Pd4Cu (Fmmm) by HSE06 -> N(E) within ~0.4 eV of E_F 0.806 states/eV per atom
A15 niobium-germanium (Pm-3n) by TASK -> N(E) within ~0.4 eV of E_F 0.999 states/eV per atom
Ca3YAu4 (Im-3m), Na substituting for Ca, 1 in 12 by HSE06 -> N(E) within ~0.4 eV of E_F 0.561 states/eV per atom
EuAgP (P6_3/mmc), V_P⁰ defect, 24-atom cell by HSE06 -> N(E) within ~0.4 eV of E_F 0.177 states/eV per atom, DOS spin polarization near E_F 46.87 %, total spin magnetic moment of the cell 56.66 μ_B, maximum local spin moment 6.972 μ_B
anti-CdI2-type dititanium oxide, N_O defect, 1 in 9 by PBEsol -> N(E) within ~0.4 eV of E_F 0.460 states/eV per atom
SrFeRhAs2 (I-4m2), Sn_As defect, 25% Sn by r²SCAN+rVV10+SOC -> N(E) within ~0.4 eV of E_F 0.489 states/eV per atom
Pd2Te2SeS, Br_Se defect in a sheet, 1 in 4 by HSE06+D3(BJ) -> N(E) within ~0.4 eV of E_F 0.310 states/eV per atom
Ba4CaAl5Sn (P-6m2), Pb substituting for Sn, 1 in 4 by r²SCAN+rVV10 (remark: doubtful) -> N(E) within ~0.4 eV of E_F 0.303 states/eV per atom
BaAuIn3 (I4mm), Au_In⁰ defect (5-fold site), 25-atom cell by HSE06 -> N(E) within ~0.4 eV of E_F 0.393 states/eV per atom
Ba2SrZn (P4/mmm), Sr_Ba⁰ defect, 32-atom cell by r²SCAN+SOC -> N(E) within ~0.4 eV of E_F 1.039 states/eV per atom
Ti4TaC4 (I4/m) by OFR2 -> N(E) within ~0.4 eV of E_F 0.367 states/eV per atom
Hf4Ti2SiGe3 (Amm2) by PBEsol -> N(E) within ~0.4 eV of E_F 0.776 states/eV per atom, VRH shear modulus G 97.22 GPa, Young's modulus E in the Hill approximation 239.1 GPa, highest Gamma-point phonon wavenumber of the calculated cell 379.4 cm-1, ΔE_mix vs. P4/mbm Hf2TiSi2 and P4/mbm Hf2TiGe2 0.808 meV/atom, Voigt-Reuss-Hill Poisson ratio ν_VRH 0.230
Hf2Nb2VC5 (R3m), W substituting for V, 1 in 4 by HSE06 -> N(E) within ~0.4 eV of E_F 0.217 states/eV per atom
manganese gallium nitride (R-3m), C_N defect, 1 in 7 by r2SCAN -> N(E) within ~0.4 eV of E_F 0.580 states/eV per atom, DOS spin polarization near E_F -29.43 %, total spin magnetic moment of the cell 72.15 μ_B, maximum local spin moment 3.285 μ_B
TiMoC (R3m), S_C defect (site 2 of 2), 1 in 8 by HSE12 -> N(E) within ~0.4 eV of E_F 0.399 states/eV per atom
In4Al2N3P3 (Cm) by r2SCAN -> N(E) within ~0.4 eV of E_F 0.089 states/eV per atom
phi-AgIn2 (I4/mcm), Sr substituting for In, 1 in 16 by LDA -> N(E) within ~0.4 eV of E_F 0.386 states/eV per atom
LaIrSbO6 (P312), N_O defect, 1 in 18 by SCAN+rVV10 -> N(E) within ~0.4 eV of E_F 0.206 states/eV per atom, DOS spin polarization near E_F -36.64 %, total spin magnetic moment of the cell 2 μ_B, maximum local spin moment 0.645 μ_B
LaYPd6 (P4/mmm), neutral Y-on-Pd antisite (next to 8 Pd and 4 Y), 32-atom cell by r2SCAN -> N(E) within ~0.4 eV of E_F 0.234 states/eV per atom
YCoSi (P4/nmm), Ti_Y defect, 1 in 8 by LDA -> N(E) within ~0.4 eV of E_F 0.846 states/eV per atom
Ti4Ge2AlPb (P2/m) by HSE06 -> N(E) within ~0.4 eV of E_F 0.411 states/eV per atom
KEuSiS4 (P2_1/m), Ga_Si defect, 1 in 4 by PBEsol -> N(E) within ~0.4 eV of E_F 1.237 states/eV per atom, DOS spin polarization near E_F 96.46 %, maximum local spin moment 6.564 μ_B
Ti4ZnAl11 (P4mm), Ga_Al defect (site 6 of 7), 9.09% Ga by r²SCAN+SOC -> N(E) within ~0.4 eV of E_F 0.329 states/eV per atom
ScTiGe (P4/nmm) by revTPSS -> N(E) within ~0.4 eV of E_F 0.871 states/eV per atom
TiMnRh2 (P4/mmm), Ni substituting for Mn, 1 in 8 by r2SCAN -> N(E) within ~0.4 eV of E_F 0.364 states/eV per atom, DOS spin polarization near E_F -7.62 %, total spin magnetic moment of the cell 36.56 μ_B, maximum local spin moment 4.144 μ_B
Sc4AsSe3 (I4/mmm), P_As defect, 1 in 4 by r2SCAN -> N(E) within ~0.4 eV of E_F 0.488 states/eV per atom
TiPt2S2Se4 (P-3m1), Cl_Se defect (site 1 of 2), 1 in 16 by optB88-vdW -> N(E) within ~0.4 eV of E_F 0.413 states/eV per atom
Ni2In3 (P-3m1), Ru substituting for In (11-fold site), 1 in 18 by r²SCAN-L -> N(E) within ~0.4 eV of E_F 0.493 states/eV per atom
Hf3Si2 (P4/mbm), Pd substituting for Si, 1 in 12 by r2SCAN -> N(E) within ~0.4 eV of E_F 0.664 states/eV per atom
MgPd9Cu2 (P4/mmm), Mg_Pd⁰ defect (site 1 of 4), 48-atom cell by PBEsol -> N(E) within ~0.4 eV of E_F 0.854 states/eV per atom
YRh4NiGa2 (P4/mmm), V_Rh⁰ defect, 32-atom cell by PBEsol -> N(E) within ~0.4 eV of E_F 0.739 states/eV per atom, DOS spin polarization near E_F -21.58 %, total spin magnetic moment of the cell 3.579 μ_B, maximum local spin moment 0.557 μ_B
Cu2Al3 (P-3m1), Ni_Cu defect, 1 in 12 by r²SCAN+rVV10 -> N(E) within ~0.4 eV of E_F 0.231 states/eV per atom